Simulation summary

AgPdY2 (space group P4/mmm, #123)
functional: LDA+U
average Fermi velocity: 5.465 10⁵ m/s

HgCu2SiSe4 (space group I-42m, #121), -4.5% biaxial strain parallel to (001)
functional: HSE06 hybrid DFT
V/N: 22.0 Å^3/atom

SnCd2LaGe (space group I4mm, #107)
functional: r2SCAN meta-GGA
V/N: 25.1 Å^3/atom

Ag2MgSr2Ba (space group I4mm, #107)
functional: DFT (PBEsol)
DOS within ~0.4 eV of EF: 0.788 states/eV per atom
Voigt–Reuss–Hill shear modulus: 13.02 GPa
polycrystalline Young's modulus (Hill): 33.50 GPa
highest Gamma-point phonon wavenumber of the calculated cell: 160.4 cm^-1
enthalpy of mixing ΔH_mix from the P4/mmm end members Ba3MgAg2 and Sr3MgAg2: 2.510 meV/atom
VRH Poisson's ratio: 0.287